Relaxed structures from a DFT study of these cases:
- bis(N,N'-diisopropylacetamidinato)cobalt adsorbed on bare Ru(0001)
- the reaction Co(iPr-amd)2 → C16H33CoN4* + H* (by C-H scission; Co(iPr-amd)2 = bis(N,N'-diisopropylacetamidinato)cobalt) on bare Ru(0001)
- the reaction Co(iPr-amd)2 → Co(iPr-amd)* + iPr-amd* (Co(iPr-amd)2 = bis(N,N'-diisopropylacetamidinato)cobalt) on bare Ru(0001)

They can include metastable forms and reference structures, such as a clean host or a free molecule. Learned potentials proposed many of the starting structures, and made any amorphous part.

A slab (C16CoH34N4Ru100, net moment 2.6 μB), relaxed in r2SCAN+rVV10 with the first 50 atoms held:
155
Lattice="13.485 0 0 -6.7425 11.6784 0 0 0 30" pbc="T T F"
Ru 0 1.557 6
Ru 2.697 1.557 6
Ru 5.394 1.557 6
Ru 8.091 1.557 6
Ru 10.788 1.557 6
Ru -1.348 3.893 6
Ru 1.348 3.893 6
Ru 4.045 3.893 6
Ru 6.742 3.893 6
Ru 9.44 3.893 6
Ru -2.697 6.228 6
Ru 0 6.228 6
Ru 2.697 6.228 6
Ru 5.394 6.228 6
Ru 8.091 6.228 6
Ru -4.045 8.564 6
Ru -1.348 8.564 6
Ru 1.348 8.564 6
Ru 4.045 8.564 6
Ru 6.742 8.564 6
Ru -5.394 10.9 6
Ru -2.697 10.9 6
Ru 0 10.9 6
Ru 2.697 10.9 6
Ru 5.394 10.9 6
Ru 1.348 0.779 8.126
Ru 4.045 0.779 8.126
Ru 6.742 0.779 8.126
Ru 9.44 0.779 8.126
Ru 12.136 0.779 8.126
Ru 0 3.114 8.126
Ru 2.697 3.114 8.126
Ru 5.394 3.114 8.126
Ru 8.091 3.114 8.126
Ru 10.788 3.114 8.126
Ru -1.348 5.45 8.126
Ru 1.348 5.45 8.126
Ru 4.045 5.45 8.126
Ru 6.742 5.45 8.126
Ru 9.44 5.45 8.126
Ru -2.697 7.786 8.126
Ru 0 7.786 8.126
Ru 2.697 7.786 8.126
Ru 5.394 7.786 8.126
Ru 8.091 7.786 8.126
Ru -4.045 10.121 8.126
Ru -1.348 10.121 8.126
Ru 1.348 10.121 8.126
Ru 4.045 10.121 8.126
Ru 6.742 10.121 8.126
Ru 2.693 1.562 10.246
Ru 10.787 1.556 10.25
Ru -1.35 3.899 10.243
Ru 1.351 3.895 10.248
Ru -2.695 6.23 10.247
Ru 8.091 6.218 10.248
Ru -4.034 8.571 10.249
Ru 1.35 8.565 10.248
Ru 4.047 8.556 10.241
Ru 6.733 8.569 10.238
Ru 2.69 10.913 10.237
Ru 0.002 1.552 10.269
Ru 5.395 1.558 10.251
Ru 8.088 1.56 10.251
Ru 4.046 3.894 10.258
Ru 6.739 3.896 10.257
Ru 9.437 3.896 10.255
Ru -0.002 6.231 10.25
Ru 2.695 6.229 10.259
Ru 5.387 6.228 10.256
Ru -1.35 8.564 10.251
Ru -5.401 10.899 10.253
Ru -2.702 10.901 10.254
Ru -0.007 10.901 10.258
Ru 5.399 10.901 10.257
Ru 1.387 0.759 12.341
Ru 4.037 0.778 12.303
Ru 6.733 0.788 12.301
Ru 9.433 0.815 12.29
Ru 12.114 0.786 12.33
Ru 2.702 3.128 12.31
Ru 5.393 3.117 12.304
Ru 8.085 3.119 12.307
Ru 10.768 3.12 12.304
Ru -0.001 3.158 12.315
Ru 1.351 5.45 12.303
Ru 4.034 5.445 12.308
Ru 6.74 5.421 12.295
Ru 9.436 5.448 12.295
Ru -1.343 5.461 12.307
Ru -2.687 7.79 12.301
Ru 0.003 7.794 12.299
Ru 2.683 7.75 12.293
Ru 5.414 7.822 12.341
Ru 8.124 7.774 12.266
Ru -4.027 10.141 12.297
Ru -1.361 10.116 12.307
Ru 1.32 10.133 12.291
Ru 4.01 10.116 12.314
Ru 6.73 10.081 12.366
H 7.778 7.701 14.134
Co 0.018 1.649 14.244
N 6.052 8.888 14.204
H 1.98 10.306 14.321
N 3.98 9.891 14.382
H 10.847 3.353 14.647
H -0.835 5.108 14.732
H 9.919 0.717 14.905
C 7.151 8.19 14.928
H 3.41 1.755 15.018
C 5.093 9.523 14.967
H 6.076 6.323 15.051
C 2.763 10.286 15.116
H -2.459 5.656 15.197
H -5.252 10.045 15.212
H 2.975 0.072 15.312
C -1.624 5.013 15.493
N -1.037 2.569 15.617
C 11.39 3.566 15.595
H 2.23 8.25 15.568
H -4.346 8.59 15.629
C 9.517 0.027 15.659
C 6.672 6.968 15.704
C 8.155 9.06 15.681
C 3.252 1.009 15.803
H 8.496 0.34 15.888
H 7.539 6.399 16.048
N 0.893 1.613 16.074
C 2.268 9.215 16.081
H 4.197 0.858 16.328
H 6.114 10.743 16.345
C 0.015 2.538 16.445
H -1.22 5.398 16.432
H 1.254 9.468 16.397
C 5.391 9.919 16.383
H 9.484 4.019 16.483
H 10.125 0.139 16.557
H 6.067 7.227 16.574
C 10.353 3.393 16.703
H 7.899 9.183 16.732
C 2.166 1.458 16.767
H 10.02 2.359 16.765
H 4.509 10.284 16.888
H 2.886 9.111 16.974
H 5.824 9.12 16.975
H 2.48 2.425 17.183
H 0.882 4.299 17.277
H -4.972 11.155 17.523
C 0.235 3.477 17.596
H 10.74 3.691 17.68
C 2.022 0.462 17.919
H -0.7 3.899 17.948
H 0.729 2.97 18.424
H 2.956 0.379 18.479
H 1.23 0.759 18.61

A slab (C16CoH34N4Ru100, net moment 2.6 μB), relaxed in r2SCAN+rVV10 with the first 50 atoms held:
155
Lattice="13.485 0 0 -6.7425 11.6784 0 0 0 30" pbc="T T F"
Ru 0 1.557 6
Ru 2.697 1.557 6
Ru 5.394 1.557 6
Ru 8.091 1.557 6
Ru 10.788 1.557 6
Ru -1.348 3.893 6
Ru 1.348 3.893 6
Ru 4.045 3.893 6
Ru 6.742 3.893 6
Ru 9.44 3.893 6
Ru -2.697 6.228 6
Ru 0 6.228 6
Ru 2.697 6.228 6
Ru 5.394 6.228 6
Ru 8.091 6.228 6
Ru -4.045 8.564 6
Ru -1.348 8.564 6
Ru 1.348 8.564 6
Ru 4.045 8.564 6
Ru 6.742 8.564 6
Ru -5.394 10.9 6
Ru -2.697 10.9 6
Ru 0 10.9 6
Ru 2.697 10.9 6
Ru 5.394 10.9 6
Ru 1.348 0.779 8.126
Ru 4.045 0.779 8.126
Ru 6.742 0.779 8.126
Ru 9.44 0.779 8.126
Ru 12.136 0.779 8.126
Ru 0 3.114 8.126
Ru 2.697 3.114 8.126
Ru 5.394 3.114 8.126
Ru 8.091 3.114 8.126
Ru 10.788 3.114 8.126
Ru -1.348 5.45 8.126
Ru 1.348 5.45 8.126
Ru 4.045 5.45 8.126
Ru 6.742 5.45 8.126
Ru 9.44 5.45 8.126
Ru -2.697 7.786 8.126
Ru 0 7.786 8.126
Ru 2.697 7.786 8.126
Ru 5.394 7.786 8.126
Ru 8.091 7.786 8.126
Ru -4.045 10.121 8.126
Ru -1.348 10.121 8.126
Ru 1.348 10.121 8.126
Ru 4.045 10.121 8.126
Ru 6.742 10.121 8.126
Ru 0.002 1.562 10.234
Ru 2.689 1.561 10.217
Ru 8.091 1.565 10.215
Ru 10.787 1.555 10.247
Ru 6.732 3.891 10.238
Ru 9.449 3.908 10.232
Ru 2.695 6.216 10.229
Ru -4.045 8.557 10.248
Ru 4.037 8.559 10.23
Ru 6.74 8.567 10.238
Ru -5.411 10.894 10.246
Ru 5.394 1.567 10.252
Ru -1.345 3.888 10.252
Ru 1.339 3.898 10.254
Ru 4.053 3.893 10.26
Ru -2.699 6.236 10.254
Ru 0.002 6.231 10.259
Ru 5.382 6.213 10.253
Ru 8.093 6.223 10.252
Ru -1.352 8.574 10.254
Ru 1.355 8.571 10.261
Ru -2.696 10.897 10.269
Ru -0.013 10.908 10.296
Ru 2.68 10.896 10.266
Ru 5.399 10.902 10.258
Ru 1.322 0.78 12.267
Ru 4.001 0.77 12.264
Ru 9.469 0.787 12.29
Ru 12.167 0.803 12.316
Ru -0.013 3.119 12.295
Ru 2.666 3.126 12.287
Ru 8.103 3.08 12.292
Ru 10.802 3.128 12.289
Ru -1.353 5.447 12.304
Ru 1.343 5.459 12.298
Ru 4.037 5.455 12.302
Ru 6.741 5.476 12.292
Ru 9.453 5.464 12.292
Ru -2.697 7.741 12.295
Ru -0.005 7.741 12.289
Ru 2.728 7.804 12.333
Ru 5.437 7.76 12.274
Ru 8.077 7.752 12.29
Ru -4.084 10.109 12.311
Ru 4.054 10.075 12.346
Ru 6.741 10.113 12.29
Ru 6.826 0.864 12.36
Ru -1.386 10.106 12.404
Ru 1.281 10.1 12.387
Ru 5.317 3.091 12.549
H 10.817 0.04 13.345
N 7.442 2.176 14.075
C 3.314 8.714 14.162
H -4.173 9.498 14.155
H 4.003 9.64 14.189
Co 5.336 0.434 14.327
H 2.406 2.407 14.357
C 6.357 3.042 14.433
N 0.987 9.631 14.466
H -3.809 11.279 14.537
H 8.933 0.888 14.649
H 7.532 4.819 14.635
N 5.145 2.381 14.666
H 9.841 3.285 14.7
H 3.977 7.989 14.654
N -1.318 10.129 14.691
C -3.832 10.254 14.919
C 8.394 1.719 15.135
C 2.173 9.016 15.119
C -0.172 9.445 15.075
H 4.068 4.094 15.244
C 6.702 4.325 15.155
H 5.862 5.017 15.183
C 2.767 2.428 15.399
C 4.14 3.042 15.545
H 1.896 8.038 15.514
C -2.521 9.797 15.523
C 9.442 2.741 15.565
H -2.603 8.709 15.597
H 0.005 7.415 15.678
H -4.633 10.203 15.662
H 2.748 1.395 15.755
H 3.018 10.856 15.857
H 10.273 2.217 16.043
H 2.037 3.004 15.97
H 7.027 0.312 16.078
C -0.242 8.373 16.149
H 7.036 4.141 16.181
C 7.665 1.162 16.348
H 9.051 3.474 16.272
C 2.666 9.905 16.262
H -1.21 8.262 16.613
H 7.045 1.924 16.821
H 3.505 9.42 16.766
H -2.541 11.513 16.831
H 0.481 8.55 16.942
C -2.391 10.433 16.912
C 4.542 2.953 17.019
H 1.892 10.113 17.002
H 8.388 0.814 17.087
H 5.465 3.482 17.245
H 4.661 1.91 17.32
H -1.414 10.269 17.364
H 3.75 3.389 17.631
H -3.156 10.04 17.585

A slab (C16CoH34N4Ru100, net moment 2.8 μB), relaxed in r2SCAN+rVV10 with the first 50 atoms held:
155
Lattice="13.485 0 0 -6.7425 11.6784 0 0 0 30" pbc="T T F"
Ru 0 1.557 6
Ru 2.697 1.557 6
Ru 5.394 1.557 6
Ru 8.091 1.557 6
Ru 10.788 1.557 6
Ru -1.349 3.893 6
Ru 1.348 3.893 6
Ru 4.045 3.893 6
Ru 6.742 3.893 6
Ru 9.439 3.893 6
Ru -2.697 6.229 6
Ru 0 6.229 6
Ru 2.697 6.229 6
Ru 5.394 6.229 6
Ru 8.091 6.229 6
Ru -4.046 8.564 6
Ru -1.349 8.564 6
Ru 1.348 8.564 6
Ru 4.045 8.564 6
Ru 6.742 8.564 6
Ru -5.394 10.9 6
Ru -2.697 10.9 6
Ru 0 10.9 6
Ru 2.697 10.9 6
Ru 5.394 10.9 6
Ru 1.348 0.779 8.126
Ru 4.045 0.779 8.126
Ru 6.742 0.779 8.126
Ru 9.439 0.779 8.126
Ru 12.136 0.779 8.126
Ru 0 3.114 8.126
Ru 2.697 3.114 8.126
Ru 5.394 3.114 8.126
Ru 8.091 3.114 8.126
Ru 10.788 3.114 8.126
Ru -1.349 5.45 8.126
Ru 1.348 5.45 8.126
Ru 4.045 5.45 8.126
Ru 6.742 5.45 8.126
Ru 9.439 5.45 8.126
Ru -2.697 7.786 8.126
Ru 0 7.786 8.126
Ru 2.697 7.786 8.126
Ru 5.394 7.786 8.126
Ru 8.091 7.786 8.126
Ru -4.046 10.121 8.126
Ru -1.349 10.121 8.126
Ru 1.348 10.121 8.126
Ru 4.045 10.121 8.126
Ru 6.742 10.121 8.126
Ru 0.007 1.566 10.246
Ru 2.707 1.568 10.233
Ru 10.776 1.561 10.224
Ru -1.35 8.565 10.25
Ru 1.348 8.561 10.242
Ru 2.701 10.898 10.249
Ru 5.401 1.556 10.251
Ru 8.085 1.557 10.252
Ru -1.342 3.893 10.254
Ru 1.343 3.891 10.257
Ru 4.043 3.89 10.251
Ru 6.736 3.893 10.252
Ru 9.435 3.899 10.254
Ru -2.697 6.228 10.251
Ru -0.003 6.225 10.251
Ru 2.692 6.227 10.258
Ru 5.396 6.232 10.253
Ru 8.092 6.228 10.255
Ru -4.048 8.564 10.255
Ru 4.045 8.566 10.254
Ru 6.738 8.574 10.263
Ru -5.394 10.898 10.259
Ru -2.698 10.889 10.254
Ru -0.002 10.898 10.255
Ru 5.392 10.894 10.265
Ru 1.397 0.774 12.28
Ru 4.05 0.772 12.309
Ru 6.756 0.784 12.298
Ru 9.424 0.805 12.286
Ru 12.115 0.785 12.259
Ru 2.716 3.131 12.288
Ru 5.394 3.125 12.298
Ru 8.087 3.112 12.307
Ru 10.754 3.117 12.288
Ru 4.05 5.45 12.306
Ru 6.735 5.437 12.3
Ru -1.353 5.475 12.302
Ru 1.362 5.464 12.299
Ru 9.427 5.454 12.297
Ru 2.684 7.744 12.291
Ru 5.378 7.743 12.292
Ru -2.689 7.786 12.305
Ru -0.006 7.785 12.302
Ru 8.099 7.769 12.304
Ru -4.023 10.101 12.296
Ru -1.346 10.1 12.301
Ru 1.325 10.125 12.291
Ru -0.026 3.102 12.4
Ru 4.062 10.133 12.375
Ru 6.718 10.144 12.407
H 2.139 9.934 14.232
Co -0.034 0.705 14.338
H 4.381 0.988 14.355
H 11.156 2.907 14.479
H 7.277 7.796 14.468
N 4.158 10.115 14.497
N -0.29 2.693 14.574
H -5 9.971 14.617
N 6.49 10.383 14.639
H -1.267 5.282 14.655
H 9.27 0.477 15.149
H 0.909 5.04 15.109
C 2.807 10.019 15.115
H -3.478 11.492 15.128
C 0.934 2.905 15.208
C -1.537 3.18 15.211
H 2.9 7.872 15.246
C 5.237 10.202 15.229
C 3.857 0.709 15.296
N 1.657 1.824 15.253
C 7.676 9.757 15.332
H 3.508 2.794 15.436
C 7.575 8.244 15.432
C -1.669 4.672 15.479
H -2.729 4.921 15.57
C 1.332 4.251 15.733
H 2.414 4.366 15.741
H 8.544 7.826 15.71
C 3.023 1.876 15.797
C 2.331 11.295 15.799
C 2.55 8.712 15.857
H 1.249 11.233 15.933
H 4.674 0.472 15.982
H 1.472 8.596 15.99
H 11.602 1.307 16.238
H 6.835 7.91 16.164
H -1.163 4.982 16.396
C 11.656 2.374 16.472
C 5.179 10.163 16.734
C -5.358 10.353 16.669
H -5.506 11.433 16.691
H 0.967 4.386 16.756
H 3.027 8.649 16.835
H -4.288 10.162 16.78
H 2.785 11.489 16.772
H 10.7 2.675 16.906
H 5.587 9.225 17.114
H 4.17 10.255 17.104
H -1.046 2.526 17.223
H 5.77 10.973 17.153
C 3.001 1.92 17.327
H 7.631 9.906 17.529
H 2.622 0.985 17.742
H 4.016 2.069 17.703
H 2.379 2.736 17.696
